amorphous In-Ga-Zn oxide (In:Ga:Zn = 3:1:2), O atom (bonded to 2 In, 1 Ga and 1 Zn; 3.26 Å from the defect) at interstitial H (charge -1; as H on metal; nearest metals In at 1.8 Å, In at 2.0 Å, In at 2.8 Å, In at 3.0 Å and In at 3.4 Å)
functional: LAK on r2SCAN geometries
remark: such values missed their lab check; a learned potential made the glass; usually not the lowest form at this charge; includes a lasting rearrangement of the glass
nuclear quadrupole coupling constant C_Q of ¹⁷O: 2.20 MHz